Simulation summary

r2SCAN+rVV10 with HSE06 band edges run on SiC (110) [F4̄3m] covered by bcc K (110) (remark: this method failed a lab check: a barrier's change between two metals on one substrate) finished: Schottky barrier Φn = 0.03 eV, Schottky barrier Φp = 2.19 eV
r2SCAN+rVV10 run on hexagonal MoN (101̄0)/cubic Cu₃NbS₄ (100) interface finished: minimum interfacial distance = 2.68 angstrom
r2SCAN+rVV10 with HSE06 band edges run on I4/mmm Ca4Sb2O(001) on Fm-3m Xe(100) finished: valence band lineup (film measured from the substrate) = 4.02 eV, conduction band lineup (film measured from the substrate) = -1.58 eV
r2SCAN meta-GGA run on CdSe (0001) with a TaSi₂ overlayer finished: interfacial energy = 1.55 J/m^2
r2SCAN with HSE06 band edges run on a-Al₂O₃ with a Ni₃Ir overlayer (remark: a learned potential made the glass; doubtful) finished: Schottky barrier Φp = 3.934 eV
r2SCAN+rVV10 run on P42/m PdS(110) on F-43m Li2AgSb(110) finished: work of separation = 1.26 J/m^2, minimum interfacial distance = 2.39 angstrom, interface dipole potential step ΔV = 1.74 eV
r2SCAN+rVV10 run on Cd (0001) deposited on W₂C (101) (ζ-Fe2N type) finished: work of separation = 2.19 J/m^2, work of adhesion (capped at twice the metal surface energy) = 0.92 J/m^2, angle of contact = 0 °, equilibrium interface separation deq = 2.02 angstrom
r2SCAN+rVV10 with HSE06 band edges run on hexagonal ZnO (0001)A on orthorhombic Ba₃P₄ (110) finished: valence band lineup (film measured from the substrate) = -1.99 eV, conduction band lineup (film measured from the substrate) = -0.54 eV
r2SCAN+rVV10 run on tetragonal PbTiO₃ (210)/tetragonal Cu₂ZnSiTe₄ (001) interface finished: work of separation = 0.82 J/m^2, minimum interfacial distance = 1.89 angstrom, interface dipole potential step ΔV = -0.15 eV
r2SCAN with HSE06 band edges run on AlP (110) with a Gd overlayer (remark: this method failed a lab check: a barrier's change between two contacts on one III–V crystal; this method failed a lab check: a barrier's change between two nitrides or other such compounds on Si or Ge; 4f levels left out) finished: Schottky barrier Φn = 0.47 eV, Schottky barrier Φp = 1.78 eV
r2SCAN+rVV10 run on tetragonal ZnSnP₂ (100)/cubic ZnS (100) interface, fit 2 finished: work of separation = 1.69 J/m^2, minimum distance across the interface = 2.29 angstrom, interfacial dipole shift = -0.09 eV
r2SCAN meta-GGA run on Mg in place of Ga at the interface of Ag(110) on GaAs(110), 0.73×10¹⁴ per cm² (remark: an idealized interface; this method failed its lab check on Si and Ge) finished: ΔφBn, doped minus clean interface = 0.05 eV
r2SCAN with HSE06 band edges run on largely disordered BeRu on amorphous ZrO2 with 4.5 O/nm² between them (remark: a learned potential made the glass; doubtful) finished: Schottky barrier Φp = 3.546 eV
r2SCAN+rVV10 run on P4/mmm TiAl(101) on Fddd TiSi2(010) finished: work of separation = 3.25 J/m^2, minimum interfacial distance = 2.45 angstrom, contact potential difference Φ(film) − Φ(substrate) = 0.04 eV
r2SCAN+rVV10 run on cubic NaCl (100)/orthorhombic AlInN₂ (100) [wurtzite (11-20)] interface finished: work of separation = 1.12 J/m^2, minimum interfacial distance = 2.29 angstrom, interface dipole potential step ΔV = -2.40 eV
r2SCAN+rVV10 run on hexagonal BN (0001)/tetragonal TeO₂ (101) interface finished: work of separation = 0.31 J/m^2, minimum interfacial distance = 3.09 angstrom, interface dipole potential step ΔV = -0.21 eV
r2SCAN+rVV10 run on Sr(111) on TaB(111) (CrB structure) finished: work of separation = 2.08 J/m^2, work of adhesion (capped at twice the metal surface energy) = 0.86 J/m^2, angle of contact = 0 °, equilibrium interface separation deq = 2.45 angstrom
HSE06 with r2SCAN's spin-orbit shift run on PtSeTe on SnS finished: computed bandgap of the bottom layer = 2.126 eV, computed bandgap of the top layer = 1.131 eV
r2SCAN meta-GGA run on substitutional Al on the Si site at the MoSi₂(110)/Si(111) interface, 1.95×10¹⁴ per cm² (remark: an idealized interface; this method failed its lab check) finished: barrier height for electrons (ΦB,n) = 0.47 eV, Schottky barrier height for holes = 0.31 eV
r2SCAN+rVV10 with HSE06 band edges run on TiO₂ (101) [I4₁/amd] covered by rutile IrO₂ (100) (remark: this method failed a lab check: a barrier's change between two metals on one substrate) finished: Schottky barrier Φn = 0.72 eV, Schottky barrier Φp = 2.87 eV
a dielectric-dependent hybrid + SOC run on β-Al₀.₅In₀.₂₅Ga₁.₂₅O₃/β-Al₁.₅In₀.₂₅Ga₀.₂₅O₃, coherently strained to (001)-oriented β-Al₀.₅In₀.₂₅Ga₁.₂₅O₃ (remark: this method failed a lab check: barrier for holes) finished: valence band lineup (first layer measured from the second layer) = 0.399 eV
r2SCAN meta-GGA run on crystalline Ni3Pt on amorphous ZrO2 with 4.5 O/nm² between them (remark: a learned potential made the glass; this method failed its lab check) finished: effective gate work function φm,eff = 5.512 eV
r2SCAN+rVV10 run on Pm-3m LuPd(100) on P42/mnm CrO2(100) finished: work of separation = 5.86 J/m^2, minimum interfacial distance = 2.04 angstrom, contact potential difference Φ(film) − Φ(substrate) = -2.64 eV
r2SCAN meta-GGA run on amorphous SiO2/largely crystalline HfO2 with an oxide layer of 75% Y and 25% Nb (remark: a learned potential made the glass) finished: ΔVth = -0.374 V, thickness increase = 2.733 angstrom, ΔE per cation vs. crystalline oxide = -0.102 eV
r2SCAN+rVV10 run on tetragonal Ba₂SnO₄ (001)/rock-salt NiO (100) interface finished: work of separation = 0.99 J/m^2, minimum interfacial distance = 2.17 angstrom, interface dipole potential step ΔV = -2.05 eV
r2SCAN+rVV10 run on Au (001) deposited on TaSi₂ (0001) (C40 type) finished: work of separation = 2.95 J/m^2, work of adhesion (capped at twice the metal surface energy) = 2.79 J/m^2, angle of contact = 0 °, equilibrium interface separation deq = 2.20 angstrom
r2SCAN+rVV10 run on cubic InP (110)/cubic CdTe (110) interface finished: work of separation = 0.50 J/m^2, minimum interfacial distance = 2.49 angstrom, interface dipole potential step ΔV = 0.16 eV
r2SCAN meta-GGA run on substitutional Te on the Ge site at the NiGe(101)/Ge(111) interface, 1.79×10¹⁴ per cm² (remark: an idealized interface; this method failed its lab check) finished: ΔφBn, doped minus clean interface = -0.07 eV
r2SCAN+rVV10 with HSE06 band edges run on I4/mmm NbPd3(112) on R-3m CuAlO2(11-20) (remark: this method failed a lab check: a barrier's change between two metals on one substrate) finished: Schottky barrier Φn = 1.44 eV, Schottky barrier Φp = 2.05 eV
r2SCAN+rVV10 run on chalcopyrite ZnSnSb₂ (110) on cubic GaSb (110) (remark: not checked against measurements) finished: valence band lineup (film measured from the substrate) = 0.05 eV, conduction band lineup (film measured from the substrate) = -0.19 eV
r2SCAN+rVV10 with HSE06 band edges run on ML Sb₂Te₃/Ga (010) interface (remark: this method failed a lab check: a barrier's change between two contacts, against spectra) finished: Schottky barrier Φn = -0.182 eV, Schottky barrier Φp = 0.916 eV
r2SCAN+rVV10 with HSE06 band edges run on rhombohedral SnSb₂Te₄ (0001) on orthorhombic GeS (100) finished: valence band lineup (film measured from the substrate) = 0.38 eV, conduction band lineup (film measured from the substrate) = -1.09 eV